Computed values

When KNaCdSn (F-43m) is calculated with GGA-PBEsol, the N(E) within ~0.2 eV of EF is 0.127 states/eV per atom, the GH is 14.79 GPa, the E_VRH is 37.39 GPa, the C11 is 45.42 GPa, the C12 is 16.95 GPa and the C44 is 15.17 GPa.
We ran WC on TaMoAuPt (Pmmm) (on the lattice of TaMoRhPt) and found that its N(E) within ~0.2 eV of EF is 0.987 states/eV per atom and its avg. Fermi velocity vF is 3.416 10⁵ m/s.
When YRhAu2 (I4/mmm) is calculated with BEEF-vdW, the N(E) within ~0.2 eV of EF is 0.337 states/eV per atom and the avg. Fermi velocity vF is 5.182 10⁵ m/s.
When NbSi (Pnma) is calculated with HSE, the N(E) within ~0.2 eV of EF is 0.436 states/eV per atom.
We ran r²SCAN on HfRhSi2 (Pmn21) and found that its N(E) within ~0.2 eV of EF is 0.355 states/eV per atom.
When YCu5 (F-43m) is calculated with optB86b-vdW, the N(E) within ~0.2 eV of EF is 0.572 states/eV per atom.
We ran DFT-LDA on NbMo4Si (Amm2) (under uniaxial strain of +1% in the [001] direction) and found that its N(E) within ~0.2 eV of EF is 0.830 states/eV per atom.
When Cs3AgTe (P63/m) (under uniaxial strain of -0.5% in the [0001] direction) is calculated with GGA-PBEsol (remark: doubtful), the N(E) within ~0.2 eV of EF is 0.354 states/eV per atom.